zinc-blende GaAs (space group #216), gallium-site tantalum; r²SCAN with HSE06 band edges; lowest stable charge 0.00 e
2H-MoSe2, molybdenum-site lanthanum; DD-RSH-CAM (remark: a charge may not be stable; this method missed its lab check); lowest stable charge -3 e
2H-WSe2 (space group #194), interstitial tantalum; HSE06 (remark: a lower state may be missing; a charge may not be stable; a further charge may be stable; this method missed its lab check); lowest stable charge -2 e
ferroelectric LiTaO3, interstitial fluorine; HSE06 (remark: a lower state may be missing; a further charge may be stable; this method missed its lab check); lowest stable charge -1 e